cubic Sr3AsCl3 in No. 221, neutral Cl vacancy, 28-atom simulation cell, with respect to the elemental phases by DFT (PBEsol) → defect formation enthalpy ΔH_f 4.55 eV
Nb4AsP3 in C2, Hf substituting for Nb (site 2 of 3), 6.25% Hf by DFT (PBE) → a 4.784 Å, b-axis length 11.55 Å, c lattice constant 4.784 Å, mean dopant-site bond length (CN = 6) 2.615 Å, ΔV/V (per-atom volumes) 0.844 %
monoclinic La3Cs3Si2I4 in No. 9 by PET-OMat-S (machine-learned potential) → bulk modulus B_0 15 GPa
monoclinic W2NbS6 in No. 8 by PBE+D3(BJ) → volume per atom 17.6 Å³ per atom
cubic ZnMn (110) surface in No. 221, t_film = 8.5 Å by DFT (PBE) (remark: not the ground state) → electronic density of states near the Fermi level (within about 0.2 eV) 0.887 states/eV per atom, largest atomic spin magnetic moment 3.315 Bohr magnetons
paraelectric antimony sulfide iodide, neutral Sb vacancy, 24-atom supercell by r²SCAN+D3(BJ) → average outward breathing displacement of the defect's nearest neighbours 0.118 Å, largest atomic shift in the host crystal 2.170 Å
rhombohedral Cu3InO2 (0001) surface in No. 166, t_film = 13.1 Å by RPBE → ionization potential (IP) 4.18 eV
trigonal MoTaS3Se in No. 156, Bi-for-S substitution (site 1 of 3), 1 of 12 replaced by r²SCAN+rVV10 → electronic density of states near the Fermi level (within about 0.4 eV) 0.266 states/eV per atom
HfGeZrTiO8 in C2, neutral O vacancy (next to 1 Ti), 24-atom cell, from the pure elements by DFT (r2SCAN) → defect formation enthalpy ΔH_f 6.21 eV
rhombohedral AlInS3 in No. 161, Br-for-S substitution, 1 of 18 replaced by PBE+D3(BJ) (remark: doubtful: it includes the strain energy of another functional's geometry) → ΔE_sub 1.01 eV
Rb5H4Cl in I4/mmm, (001) surface, 9.3 Å film by HSE06@PBE → ionization potential (IP) 4.27 eV
TiVO4 in Cmmm, (100) surface, 6.4 Å film by DFT (PBEsol) → surface energy per unit area 0.34 J/m2
monoclinic Nb2Ta4AsPC4 in No. 8 by WC → ΔH_f -0.23 eV atom⁻¹
rhombohedral Pb5S3Te2 (11-20) surface in No. 166, t_film = 4.3 Å by DFT (PBEsol) → electron affinity χ 3.29 eV
trigonal ZrTe2 (zirconium ditelluride) in No. 164, 2D slab, 2-layer slab by DFT (LDA) → cleaving energy 0.31 J/m2
tetragonal InSc2YN4 in No. 119, C-for-N substitution (next to 2 In, 3 Sc and 1 Y), 1 of 16 replaced by DFT (LDA) (remark: doubtful) → net spin magnetization integrated over the cell 0.481 Bohr magnetons, largest atomic spin magnetic moment 0.234 Bohr magnetons
4H-germanium (0001) surface in No. 194, H-terminated 13.1 Å slab by DFT (LDA) (remark: doubtful: it includes the strain energy of another functional's geometry) → excess energy per unit surface area vs. the bulk and free H2 molecules 0.213 J/m2
orthorhombic NbTiSi4 in No. 38 by PET-MAD-S 1.6 (machine-learned potential) (remark: without LO-TO splitting) → highest phonon wavenumber at q = 0 (without LO–TO splitting) 459 cm-1
tetragonal AGS (110) surface, t_film = 10.2 Å by PBE0@PBE → calculated lowest direct band-gap energy E_dir 3.436 eV [lab value: bulk AgGaS2 (I-42d): band gap 2.73 eV]
orthorhombic ZnMgO2 in No. 26 by PW91 → volume per atom 12.2 Å³ per atom
ilmenite-type magnesium metastannate (11-20) surface, t_film = 7.9 Å by DFT (PBE) (remark: doubtful: it includes the strain energy of another functional's geometry) → surface energy per unit area 1.56 J/m2
CuPt-type AlInP2 by PET-MAD-S 1.6+D3(BJ) (machine-learned potential) → volume per atom 22.7 Å³ per atom
MgZn4O5 in C2/m, (100) surface, 13.0 Å film by HSEsol → ionization potential (IP) 5.58 eV
Mg3CdO4 in P-43m by DFT (PBEsol) → electron effective mass 0.28 m_e